Computed values

gas-phase dissociative ionization e⁻ + SiH3(SiMe3) → SiH2(SiMe3)⁺ + H + 2 e⁻
functional: r²SCAN-D4//ωB97X-D3(BJ)
remark: not checked against measurements
reaction threshold energy from thermochemistry at 0 K: 10.80 eV

gas-phase dissociative electron attachment e⁻ + AlMe2(OMe) → AlMe(OMe)⁻ + CH3
functional: PBE0-D3(BJ)//ωB97X-D3(BJ)
remark: not checked against measurements
reaction threshold energy from thermochemistry at 0 K: 2.37 eV

the gas-phase dissociative ionization e⁻ + Ru(acac)3 → Ru(acac)2⁺ + acac + 2 e⁻, acac: acetylacetonato
functional: PBE0-D3(BJ)//ωB97X-D3(BJ)
remark: not checked against measurements; an electronic state is unsure
reaction threshold energy from thermochemistry at 0 K: 9.39 eV

the gas-phase ion-pair formation e⁻ + BMe2(NHMe) → BMe2⁺ + NHMe⁻ + e⁻
functional: CCSD(T)//ωB97X-D3(BJ)
remark: not checked against measurements
reaction threshold energy from thermochemistry at 0 K: 11.23 eV

gas-phase dissociative ionization e⁻ + FeCpH → FeCp + H⁺ + 2 e⁻
functional: r²SCAN-D4//ωB97X-D3(BJ)
remark: not checked against measurements; a ground state's spin is unsure
reaction threshold energy from thermochemistry at 0 K: 16.69 eV

gas-phase ion-pair formation e⁻ + Ir(MeCp)(CO)2 → Ir(MeCp)(CO)⁻ + CO⁺ + e⁻
functional: PBE0-D3(BJ)//ωB97X-D3(BJ)
remark: not checked against measurements
reaction threshold energy from thermochemistry at 0 K: 15.55 eV

gas-phase dissociative electron attachment e⁻ + Cu(OEt) → Cu + OEt⁻
functional: CCSD(T)//ωB97X-D3(BJ)
remark: not checked against measurements
reaction threshold energy from thermochemistry at 0 K: 1.07 eV

gas-phase dissociative electron attachment e⁻ + NiPr2 → NiPr⁻ + iPr, parent molecule: diisopropylaminyl radical
functional: CCSD(T)//ωB97X-D3(BJ)
remark: not checked against measurements
reaction threshold energy from thermochemistry at 0 K: 2.80 eV

gas-phase dissociative ionization e⁻ + LaHEt2 → LaEt2⁺ + H + 2 e⁻
functional: B2GP-PLYP-D3(BJ)//ωB97X-D3(BJ)
remark: not checked against measurements
reaction threshold energy from thermochemistry at 0 K: 7.54 eV

the gas-phase dissociative ionization e⁻ + AsCl2(NHMe) → AsCl2⁺ + NHMe + 2 e⁻
functional: r²SCAN-D4//ωB97X-D3(BJ)
remark: not checked against measurements
reaction threshold energy from thermochemistry at 0 K: 11.23 eV

gas-phase dissociative electron attachment e⁻ + TeCl(NEtMe) → TeCl⁻ + NEtMe
functional: B2GP-PLYP-D3(BJ)//ωB97X-D3(BJ)
remark: not checked against measurements
reaction threshold energy from thermochemistry at 0 K: -0.27 eV

gas-phase dissociative electron attachment e⁻ + TiCp2Cl2 → TiCp2Cl⁻ + Cl
functional: r²SCAN-D4//ωB97X-D3(BJ)
remark: not checked against measurements
reaction threshold energy from thermochemistry at 0 K: 2.56 eV

gas-phase dissociative ionization e⁻ + InCl2(OPh) → InCl(OPh) + Cl⁺ + 2 e⁻
functional: B2GP-PLYP-D3(BJ)//ωB97X-D3(BJ)
remark: not checked against measurements
reaction threshold energy from thermochemistry at 0 K: 16.47 eV

the gas-phase dissociative ionization e⁻ + TaCl3(OEt) → TaCl2(OEt)⁺ + Cl + 2 e⁻
functional: B2GP-PLYP-D3(BJ)//ωB97X-D3(BJ)
remark: not checked against measurements
reaction threshold energy from thermochemistry at 0 K: 11.01 eV

ion-pair production in the gas phase (e + C₂HCl₃ → CCl₂CCl⁺ + H⁻ + e), parent molecule: trichloroethylene
functional: B2GP-PLYP-D3(BJ)//ωB97X-D3(BJ)
remark: not checked against measurements
reaction threshold energy from thermochemistry at 0 K: 12.88 eV

gas-phase ion-pair formation e⁻ + SrMe2 → SrMe⁺ + CH3⁻ + e⁻
functional: PBE0-D3(BJ)//ωB97X-D3(BJ)
remark: not checked against measurements
reaction threshold energy from thermochemistry at 0 K: 7.12 eV

gas-phase ion-pair formation e⁻ + InMe3(NCMe) → InMe2(NCMe)⁺ + CH3⁻ + e⁻, NCMe: acetonitrile
functional: ωB97M-V//ωB97X-D3(BJ)
remark: not checked against measurements
reaction threshold energy from thermochemistry at 0 K: 7.56 eV

gas-phase ion-pair formation e⁻ + GaMeI2 → GaI2⁻ + CH3⁺ + e⁻
functional: B2GP-PLYP-D3(BJ)//ωB97X-D3(BJ)
remark: not checked against measurements
reaction threshold energy from thermochemistry at 0 K: 9.60 eV

gas-phase ion-pair formation e⁻ + ZnEt → Zn⁺ + C2H5⁻ + e⁻
functional: r²SCAN-D4//ωB97X-D3(BJ)
remark: not checked against measurements
reaction threshold energy from thermochemistry at 0 K: 10.34 eV

Ge(GeH₃)Cl₂⁺ + Cl + 2e⁻ channel in electron ionization of gaseous Ge(GeH₃)Cl₃
functional: ωB97M-V//ωB97X-D3(BJ)
remark: not checked against measurements
reaction threshold energy from thermochemistry at 0 K: 11.30 eV

gas-phase dissociative ionization e⁻ + InMe(NH2)2 → InMe(NH2)⁺ + NH2 + 2 e⁻
functional: B2GP-PLYP-D3(BJ)//ωB97X-D3(BJ)
remark: not checked against measurements
reaction threshold energy from thermochemistry at 0 K: 9.31 eV

ion-pair production in the gas phase (e + IrF₂Cl → IrF₂⁺ + Cl⁻ + e)
functional: B2GP-PLYP-D3(BJ)//ωB97X-D3(BJ)
remark: not checked against measurements
reaction threshold energy from thermochemistry at 0 K: 9.56 eV

the gas-phase ion-pair formation e⁻ + AlF3(CO) → AlF3⁻ + CO⁺ + e⁻
functional: B2GP-PLYP-D3(BJ)//ωB97X-D3(BJ)
remark: not checked against measurements
reaction threshold energy from thermochemistry at 0 K: 13.72 eV

the gas-phase ion-pair formation e⁻ + HfCl2(NEtMe) → HfCl(NEtMe)⁺ (rearranged) + Cl⁻ + e⁻
functional: B2GP-PLYP-D3(BJ)//ωB97X-D3(BJ)
remark: not checked against measurements
reaction threshold energy from thermochemistry at 0 K: 7.83 eV